First-principles data

ωB97X-D3(BJ) run on gaseous GeH(NMe2)⁺, doublet, cation of: (dimethylamido)hydridogermanium finished: ZPE = 2.444 eV
DD-PBE0 on HSE06 geometries run on 4H-SiC (P6_3mc), Zn(Si), 4H polytype, charge +1, spin 3/2, on the hexagonal site of Si, about C3v symmetry, nucleus: Si with 4 C at 1.87 to 1.88 Å, 1.87 Å from the atom with the most spin, mean of 3 alike (remark: the isotropic part lacks core polarization) finished: A_iso(²⁹Si) = 6.08 MHz, axial spin-dipolar term b of the ²⁹Si A-tensor (A∥ = a_iso + 2b) = -0.44 MHz
LAK on r2SCAN geometries run on amorphous indium gallium zinc oxide with an atomic ratio of In:Ga:Zn = 1:1:4, O atom (bonded to 1 In and 3 Zn; 2.87 Å from the defect) at an O vacancy (charge +2; the missing O was bonded to 2 In, 1 Ga and 1 Zn; nearest metals In at 1.9 Å, Zn at 2.0 Å, Ga at 2.4 Å, In at 2.6 Å and Zn at 3.2 Å) (remark: such values missed their lab check; a learned potential made the glass; the sign means little, as η is near 1) finished: nuclear quadrupole coupling constant C_Q of ¹⁷O = 2.41 MHz
optB88-vdW//rev-vdW-DF2 run on elementary step Al(C2H5)Cl* → AlCl* + C2H5* on Al3Sc(111) with mixed Al/Sc termination (remark: the same calculation in rev-vdW-DF2 missed its lab check) finished: activation barrier relative to the adsorbed reactant = 1.15 eV
ωB97M-V/SMD//B3LYP-D4 run on cleavage of the Si–O bond in Si(OH)3-OH by aqueous HF, associative attack at 1 molar etchant, with 3 more water molecules included explicitly (remark: this method missed its lab check; the change with temperature is unreliable) finished: Gibbs free energy of activation ΔG‡ at 80 °C for the greatest climb from the reactants or any previously reached minimum = 74.7 kJ/mol, decadic logarithm of the Eyring–Polanyi rate per bond in s⁻¹ at 80 °C with etchant at 1 mol dm⁻³ = 1.8
HISS run on interstitially incorporated O2 molecule in amorphous indium-gallium oxide (In:Ga molar ratio of 3:1), site by a void, relaxed structure for q = 0: triplet O2, r(O–In) = 2.49 Å at one end, no O–metal bond at the other (remark: a learned potential made the glass; not checked against measurements, and a related check on crystals missed; one site in one model) finished: effective correlation energy U = 0.45 eV
r2SCAN+rVV10//rev-vdW-DF2 run on Mo(CO)2 adsorbed on Mo(111) (remark: the same calculation in rev-vdW-DF2 missed its lab check) finished: formation energy (reference phases: Mo(s), CH4(g), H2O(g), H2(g)) = 2.09 eV
r2SCAN run on Ru(0001)/β-Si3N4(0001) CSL heterointerface containing Ag, most compressed Ru site substituted (one solute per 1.58 nm²), 25:3 commensurate cells, misorientation 30°, Si3N4 strains 2.6% and 2.6% (remark: not checked against measurements; an idealized interface, with no sites tried inside the Si3N4) finished: segregation energy relative to a substitutional site in bulk Ru (negative = favorable segregation) = -0.13 eV
r2SCAN+rVV10 run on monoclinic P21/c Hf0.5Zr0.5O2 with 6.25% cation-site Ga doping and 1.56% of O sites vacant for charge compensation, epitaxially strained to the (001) plane of the polar phase at -2% biaxial strain, in its own lowest-energy orientation, single Hf15Zr15Ga2O63 SQS (remark: not checked against measurements) finished: smallest pseudocubic lattice constant = 4.926 Å, b_pc (a_pc ≤ b_pc ≤ c_pc) = 5.139 Å, longest pseudocubic lattice constant = 5.345 Å
PBEsol run on OH-terminated amorphous SiO2 (4.1 OH nm⁻²), band of the O-H stretch of OH bonded to Si (one mode per cell) at the reacting site after the step O-H* + (O)2HfCl2* → (O)3HfCl* + HCl (earlier: HfCl4 binds at O-H and loses Cl as HCl, then the grafted group loses Cl as HCl to another O-H), simulation cell of 1.5 nm² (remark: such values missed their lab check in r2SCAN+rVV10; one small patch, and a learned potential made the glass; the product may have lower forms) finished: harmonic frequency = 3753 cm^-1
HSE06 run on rhombohedral perovskite LaAlO3, diffusion of interstitial F, path: the lowest for long-range travel, charge -1 (remark: rough, as the host's stress is far from linear; a rival form or path lies close; depends on the cell's size; not checked against measurements) finished: migration volume ΔV_m = ∂E_m/∂P = 5.8 Å3, slope of migration energy vs. tensile biaxial strain in the (001) plane = -452 meV/%, minimum strain derivative of the migration barrier over orientations, uniaxial stress along [100] (tensile strain positive) = -221 meV/%, largest (most positive) strain coefficient of the migration energy among orientations, under uniaxial tension along [100] = 62 meV/%
RPBE ΔSCF on r2SCAN+rVV10 geometries run on Ir(111)-(2×2) with 0.25 ML of O in fcc sites, Co atom (bonded to H, 5 C and Co) of intact adsorbed dicobalt hexacarbonyl tert-butylacetylene, θ = 0.98 nm⁻² (remark: its lab check passed, but had no case like this; its calibration, in a metal, may not carry over; at best metastable, as a reacted form is lower; less sure for a transition metal in a compound) finished: binding energy E_b of the cobalt 2p3/2 level with respect to the Fermi energy after calibration to one experimental line = 780.34 eV
r2SCAN run on amorphous phase of InGaZnO4 (270 K/ps quench), O atom (bonded to 2 Ga and 1 Zn; 2.64 Å from the defect) at an O vacancy holding one H (charge +1; as H on metal; the missing O was bonded to 2 In and 1 Ga; nearest metals Ga at 1.5 Å, In at 2.2 Å, In at 2.7 Å, Ga at 3.5 Å and Ga at 3.6 Å) (remark: such values missed their lab check; a learned potential made the glass) finished: nuclear quadrupole coupling constant C_Q of ¹⁷O = 5.59 MHz, electric field gradient asymmetry parameter = 0.64
HSE06 run on near-interface O vacancy with 2 N substituted for 2 O beside it, for amorphous Al2O3 on amorphous In3GaZn2O8, 0.4 Å deep in a-In3GaZn2O8, measured from interface 1 (remark: one site in one model; this method missed its lab check) finished: isotropic 14N hyperfine parameter at the most spin-polarized atom in charge state +3 = 30.4 MHz
r2SCAN run on Ag (Fm-3m), Au on Ag's site at the top of the slip by 1/6[11-2] on (111) finished: net atomic charge of Au from Bader analysis, site nearest the fault plane = -0.37 e, distance between gold and its closest atom, for Au on the site nearest the fault plane = 2.841 Å, Bader charge on Au in the bulk-like region far from the fault = -0.37 e, shortest interatomic distance to Au at a site far from the fault = 2.905 Å, defect relaxation volume away from the fault, in the bulk-like region = 0.2 Å3
PBEsol run on C (Fd-3m), interstitial N, charge +1 (remark: from a small supercell, whose images affect the defect strongly; the force constants are rough) finished: N–C stretching force constant for the nearest C atom = 66.3 eV/Å², radial force constant k_r between N and each of the 2nd to 3rd closest neighbouring C atoms = 27.6 eV/Å²
r2SCAN run on the asymmetric 26.5° grain boundary (7 -12 4)/(-13 -6 2) (Σ19) in fcc Rh finished: largest interstitial site radius, center to nearest nucleus = 2.16 Å
LC-ωPBE-D3(BJ)/SMD//B3LYP-D4 run on aqueous cleavage of the Si-O bond of SiF3-OGe(OH)3 (a cluster model of SiGe's oxide) by water (helped by H3PO4), associative attack at 1 molar etchant, with 3 more water molecules included explicitly (remark: this method missed its lab check) finished: Gibbs free energy of activation ΔG‡ at 25 °C for the greatest climb from the reactants or any previously reached minimum = 43.3 kJ/mol, decadic logarithm of the Eyring–Polanyi rate per bond in s⁻¹ at 25 °C with etchant at 1 mol dm⁻³ = 5.2
r2SCAN ΔSCF on HSE06 geometries run on pseudomorphic AlAs layer on a GaAs(001) substrate, mean line of the regular As atoms inside the AlAs in a stack (remark: one small model of the interface; includes this model's interface dipole) finished: offset of the GaAs-VBM-referenced As 3d binding energy from the vacuum-referenced value for AsH3 vapor = -8.35 eV
PBE0-D3(BJ)//ωB97X-D3(BJ) run on gaseous LaCl3(AsH3), name: (arsine)trichlorolanthanum (remark: not checked against measurements) finished: vertical ionization energy = 10.19 eV, adiabatic ionisation energy = 9.02 eV, vertical electron affinity = 0.66 eV, electron affinity (adiabatic) = 1.12 eV, negative-ion vertical detachment energy = 1.46 eV
r2SCAN ΔSCF run on amorphous Ga2O3, O atom (neighbours Ga at 1.92 Å (which has 5 O), Ga at 1.96 Å (3 O), Ga at 2.03 Å (5 O), Ga at 2.10 Å (5 O); 3.53 Å from the defect) at an O vacancy (charge 0; the missing O was bonded to 3 Ga; nearest metals Ga at 1.2 Å, Ga at 1.9 Å, Ga at 2.5 Å, Ga at 3.3 Å and Ga at 3.4 Å) (remark: not checked against measurements; a learned potential made the glass; includes a lasting rearrangement of the glass) finished: oxygen 1s core-level binding energy minus its mean value in the film without defects = -0.02 eV
RPBE//rev-vdW-DF2 run on decomposition of adsorbed CH3C to adsorbed CH3 and adsorbed atomic carbon on the W(110) surface (remark: not checked against measurements) finished: ΔE of reaction with adsorbates at infinite separation = 0.34 eV
CCSD(T)//ωB97X-D3(BJ) run on oxidative addition Ir(CH2CHCH2)(CO)2(g) + H2(g) → IrH2(CH2CHCH2)(CO)2(g) (remark: the same calculation in ωB97M-V missed its lab check on activation energies; DFT didn't confirm the whole path; its basis overbinds saddles with such heavy atoms, so the barrier is probably too low) finished: H(TS) − ΣH(isolated starting reactants) at 298 K for step 1 of 2 on the singlet path = 20.3 kJ/mol
harmonic transition-state theory on rev-vdW-DF2 run on the reaction Al(N(CH3)2)3* + TiBr4* → Al(N(CH3)2)3Br* + TiBr3* on Al-terminated γ-TiAl(110) (remark: this method missed its lab check on barriers; the program warned about an electronic state) finished: 200 °C forward rate constant per site at unit coverages, log10(k/s⁻¹) = 2.7, 300 °C forward rate constant per site at unit coverages, log10(k/s⁻¹) = 4.5, 400 °C forward rate constant per site at unit coverages, log10(k/s⁻¹) = 5.8, log10 k_b (s⁻¹ per site, unit coverages) at 300 °C = 7.7